Within PBEsol, rock-salt mercury selenide (at 4.5 GPa) is found to have an average DOS within approximately ±0.2 eV of the Fermi level of 0.466 states/eV per atom and a mean magnitude of the group velocity on the Fermi surface of 7.359 10⁵ m/s. Within r2SCAN, alpha-nickel(II) sulfide (-2.25% biaxial strain in the (0001) plane) is found to have an average DOS within approximately ±0.2 eV of the Fermi level of 0.630 states/eV per atom, a ΔE vs. the undeformed cell of 10.16 meV/atom and a mean biaxial stress (tension positive) of -5.423 GPa.